r2SCAN run on monoclinic Mg2Sn3O8 in C2/m, #12 finished: gap slope with pressure = 38.1 meV/GPa, calculated gap slope with log volume = -4.69 eV, calculated least direct gap slope with log volume = -4.45 eV, hydrostatic bulk modulus = 123 GPa
r2SCAN+U run on Ba2Sm2Fe4O11 in Cmmm (remark: 4f levels left out; 4f moments left out) finished: gap slope with pressure = -7.1 meV/GPa, calculated gap slope with log volume = 1.13 eV, log moment slope with log volume = 0.14, hydrostatic bulk modulus = 160 GPa
r2SCAN+U run on monoclinic CrP2O7 in P2_1, #4 finished: gap slope with pressure = 6.9 meV/GPa, calculated gap slope with log volume = -0.42 eV, log moment slope with log volume = 0.40, hydrostatic bulk modulus = 61.5 GPa
r2SCAN run on PtRhSbO6 in P-31c finished: gap slope with pressure = 13.3 meV/GPa, calculated gap slope with log volume = -2.68 eV, calculated least direct gap slope with log volume = -2.63 eV, hydrostatic bulk modulus = 202 GPa
r2SCAN run on monoclinic Cu2TeS3 in Cc, #9 finished: gap slope with pressure = 2.4 meV/GPa, calculated gap slope with log volume = -0.13 eV, hydrostatic bulk modulus = 54.0 GPa
r2SCAN+rVV10 run on monoclinic Cu2As4S3Cl2 in P2_1/m, #11 finished: gap slope with pressure = -11.5 meV/GPa, calculated gap slope with log volume = 0.28 eV, calculated least direct gap slope with log volume = 0.16 eV, hydrostatic bulk modulus = 24.7 GPa
r2SCAN run on Cs2MgSn in Cmcm finished: gap slope with pressure = -80.1 meV/GPa, calculated gap slope with log volume = 0.92 eV, calculated least direct gap slope with log volume = 0.92 eV, hydrostatic bulk modulus = 11.5 GPa
r2SCAN run on monoclinic IrSb2 in P2_1/c, #14 finished: gap slope with pressure = 23.4 meV/GPa, calculated gap slope with log volume = -2.98 eV, calculated least direct gap slope with log volume = -2.63 eV, hydrostatic bulk modulus = 128 GPa
r2SCAN run on tetragonal LiCu2F6 in P4_2/mnm, #136 finished: gap slope with pressure = -3.6 meV/GPa, calculated gap slope with log volume = 0.30 eV, calculated least direct gap slope with log volume = -0.12 eV, log moment slope with log volume = -0.03, hydrostatic bulk modulus = 84.8 GPa
r2SCAN run on cubic ZnIr2Se4 in Fd-3m, #227 finished: gap slope with pressure = 11.1 meV/GPa, calculated gap slope with log volume = -1.12 eV, calculated least direct gap slope with log volume = -0.80 eV, hydrostatic bulk modulus = 101 GPa
r2SCAN+rVV10 run on triclinic Ag2SiTeS4 in P1, #1 finished: gap slope with pressure = -15.1 meV/GPa, calculated gap slope with log volume = 0.56 eV, hydrostatic bulk modulus = 37.2 GPa
r2SCAN run on monoclinic Ag4SiS4 in C2, #5 finished: gap slope with pressure = 24.5 meV/GPa, calculated gap slope with log volume = -1.12 eV, calculated least direct gap slope with log volume = -1.16 eV, hydrostatic bulk modulus = 45.6 GPa
r2SCAN run on rhombohedral LiIrF6 in R-3, #148 finished: gap slope with pressure = -4.2 meV/GPa, calculated gap slope with log volume = 0.08 eV, calculated least direct gap slope with log volume = 0.29 eV, log moment slope with log volume = 0.03, hydrostatic bulk modulus = 19.5 GPa
r2SCAN run on triclinic CsRe3O6F10 in P-1, #2 finished: gap slope with pressure = -72.2 meV/GPa, calculated gap slope with log volume = 0.71 eV, calculated least direct gap slope with log volume = 0.62 eV, hydrostatic bulk modulus = 9.8 GPa
r2SCAN run on orthorhombic CaCu2O3 in Cmmm, #65 finished: gap slope with pressure = 1.0 meV/GPa, calculated gap slope with log volume = -0.10 eV, calculated least direct gap slope with log volume = -0.26 eV, log moment slope with log volume = 0.13, hydrostatic bulk modulus = 99.1 GPa
r2SCAN+U run on rhombohedral CaMoF6 in R-3, #148 finished: gap slope with pressure = 61.0 meV/GPa, calculated gap slope with log volume = -0.22 eV, calculated least direct gap slope with log volume = -0.19 eV, log moment slope with log volume = -0.01, hydrostatic bulk modulus = 3.6 GPa